Simulation summary

crystal, symmetry, system, measured, theory, result
hexagonal O6TeW, #191, +1.2% biaxial strain in the (11-20) plane, -, DFT-r2SCAN, average volume per atom 14.9 Å^3/atom
epsilon-tetramanganese nitride, -, -, formation enthalpy -128.7 kJ/mol (298 K), SevenNet-l3i5 (machine-learned potential), E_form -0.18 eV per atom
monoclinic ordered Cd0.8Hg0.2S0.8Te0.2, #8, -, -, SevenNet-0+D3(BJ) (machine-learned potential), E_form -0.53 eV per atom
trigonal BaMnO6Os, #149, -4.5% biaxial strain in the (0001) plane, -, HSEsol, magnetic moment per atom 0.33 μB/atom